Calculated properties

Co$_3$Ni$_4$ (R3, no. 146) / MEAM (force field) (remark: without LO-TO splitting) / highest Γ-point phonon frequency 306 cm^-1
C$_5$H$_{10}$N$_2$NiO$_8$ (P$\bar{1}$, no. 2) / hybrid DFT (HSE06) / maximum atom-resolved spin moment 1.764 μ_B
Mg$_4$BC (P3m1, no. 156) / DFT (r2SCAN) / average volume per atom 14.7 Å3/atom
Sn$_6$GeSi$_3$ (R3m, no. 160), +1.5% (0001) biaxial strain / DFT (r2SCAN) / energy relative to the unstrained structure 4.399 meV atom⁻¹ / ⟨σ$_∥$⟩ (tension positive) 1.667 GPa
In4N3P (Cm), +0.8% biaxial strain in the (001) plane / GFN1-xTB (tight binding) / energy relative to the unstrained structure 0.849 meV atom⁻¹ / ⟨σ$_∥$⟩ (tension positive) 0.868 GPa
NbSi$_7$C$_8$ (P3m1, no. 156) / PBEsol+DMFT / maximum PM-phase persistent d-shell moment 0.131 μ_B / largest unscreened (instantaneous) d-shell local moment 1.630 μ_B / ratio of the quasiparticle effective mass to the band mass 1.068
MgSc$_4$Al$_5$ (P4/mmm, no. 123), -1.5% (001) biaxial strain / optB86b-vdW / electronic density of states near the Fermi level (within about 0.2 eV) 0.636 states/eV per atom
LaYFe2CSi2 (Cm), -2.4% uniaxial strain along [010] / hybrid DFT (HSE06) / average volume per atom 16.1 Å3/atom
Ca$_2$BiNbO$_6$ (C2/m, no. 12), uniaxial [010] strain of -3%, laterally clamped / SevenNet-0 (machine-learned potential) / energy relative to the unstrained structure 8.352 meV atom⁻¹ / axial stress under uniaxial loading (tensile positive) -6.301 GPa
Cs$_4$MgCdSi$_2$ (C2/m, no. 12) / DFT (r2SCAN) / average nearest-neighbor distance at the 2-coordinate Si site 2.565 Å
Nb$_2$V$_3$Mo (R$\bar{3}$m, no. 166) / r2SCAN+SOC (remark: doubtful: the average over energy may be far from the value at the Fermi level itself, and can even change the other way) / electronic density of states near the Fermi level (within about 0.2 eV) 0.700 states/eV per atom
C14H4S12 (P21), -0.8% uniaxial strain along [100] / DD-r2SCANH / calculated bandgap 2.98 eV